r2SCAN+rVV10 run on PtIrBa2N in #123 finished: unscreened Drude plasma energy = 3.91 eV, lowest of the three principal unscreened plasma energies = 0.94 eV, lowest plasmon energy = 11.22 eV, αs (opaque sample) = 51 %, visible transmittance T_vis at a film thickness of 10 nm = 38 %, spectral extent of optical hyperbolicity = 0.73 eV
r2SCAN meta-GGA run on SnCaS3 in #148 finished: basal-plane hole effective mass = 1.2 m_0, effective hole mass along the crystallographic c axis = 2.9 m_0